First-principles data

transition-state theory on optB88-vdW//r²SCAN+rVV10 gives H2 adsorbed on a full inhibitor layer of methanesulfonic acid (bound by MeSO3H → CH3SO3* + ½ H2; 5.6 per nm²) on bare TiN(100) surface (1.78 nm² cell, gas at 10 Pa) (remark: r2SCAN+rVV10 missed its lab check on layers' densities and losses) a log10 of the equilibrium fractional coverage by the intact molecule, ignoring reactions (250 °C) of -7.4.
transition-state theory on optB88-vdW//r²SCAN+rVV10 gives tris(acetylacetonato)ruthenium adsorbed on a full inhibitor layer of bis(dimethylamino)dimethylsilane (bound by SiMe2(NMe2)2 → SiC6H17N2* + ½ H2; 1.9 per nm²), less one molecule per cell, on clean ruthenium (0001) surface (1.57 nm² cell, gas at 10 Pa) (remark: not checked against measurements; it binds more strongly between the inhibitors; rates may be too high at low temperature; with estimated vibrations) a log10 of the equilibrium fractional coverage by the intact molecule, ignoring reactions (250 °C) of -1.6.